First-principles data

According to LDA, CCuNO (Cmcm) (under 8 GPa) has a mean electron effective mass of 0.52 electron masses.
At the r²SCAN level, Cr₂KO₈RbSr (R3m) (remark: doubtful) shows a hole mass (harmonic mean over directions) of 2.782 m_e.
According to MS-PBEl, AgAuCu₂In₈ (I4/mmm) has a density of states within about 0.4 eV of the Fermi level of 0.346 states/eV per atom.
At the r²SCAN level, Ac₂BrILu₄O₈ (I4/mmm) shows a computed band gap of 2.1 eV.